Calculated properties

strained cells' levels (r2SCAN, without spin-orbit coupling) run on NaTl3Te2 (No. 12) finished: holes' deformation potential = 2.3 eV